Simulation summary

Ag3PO4 (P-43n), +0.75% biaxial strain in the (001) plane by PBEsol → strong optical absorption onset E_onset at 10 μm⁻¹ 3.573 eV, reflectance R at λ = 589 nm 15.43 %, refractive index at 589 nm 2.274, imaginary part of the refractive index at 589 nm 0.188, refractive index at 193 nm 1.804, imaginary part of the refractive index at 193 nm 0.969; vs lab value: unstrained Ag3PO4 (cubic H2_1, P-43n): refractive index = 1.975 (at 589 nm)